DFT results

compound, space group, case, functional, "near-Fermi-level density of states (DOS, window half-width ≈ 0.2 eV) [states/eV per atom]", average Fermi velocity [10⁵ m/s]
rhombohedral PtPd, "R-3m, no. 166", at the lattice parameters of FePd, PBEsol, 1.638, 3.865